First-principles data

* monoclinic zirconium molybdenum oxide ZrMoO5 (010) surface (No. 15): r2SCAN γ_surf 0.5 J/m2
* NaLaNb4O12 (I4/mmm), (310) surface: r2SCAN+rVV10 γ_surf 1.2 J/m2
* tetragonal Nd2Co2In intermetallic (No. 127), (301) face: r2SCAN γ_surf 1.1 J/m2
* Hf4CO (P21/c), (011) surface: r2SCAN+rVV10 γ_surf 2.5 J/m2
* trigonal ordered Ge0.125Si0.875O2 (01-11) surface (No. 152): r2SCAN γ_surf 1.3 J/m2
* orthorhombic strontium rhodium germanide SrRhGe2 (110) surface (No. 63): r2SCAN γ_surf 0.9 J/m2
* SrZrN2 (P4/nmm), (100) surface: r2SCAN+rVV10 γ_surf 1.3 J/m2
* Sc3Cu (Pnma), (010) surface: r2SCAN γ_surf 1.6 J/m2
* K2ZnTe2 (Ibam), (130) surface: r2SCAN+rVV10 γ_surf 0.3 J/m2
* orthorhombic Na3Sr2SbO6 (010) surface (No. 70): r2SCAN γ_surf 0.7 J/m2
* tetragonal ScZr2Ga2 intermetallic (No. 127), (310) face: r2SCAN γ_surf 1.7 J/m2
* LiIrF6 (R-3), (01-12) surface: r2SCAN γ_surf 0.1 J/m2
* tetragonal Nd4SbTe3 (001) surface (No. 139): r2SCAN γ_surf 0.5 J/m2
* hexagonal MoCo3 intermetallic (No. 187), (10-13) face: r2SCAN γ_surf 2.3 J/m2
* orthorhombic MnIr2 intermetallic (No. 71), (031) face: r2SCAN γ_surf 2.0 J/m2
* monoclinic ordered Hf0.75Zr0.25O2 (010) surface (No. 3): r2SCAN γ_surf 1.4 J/m2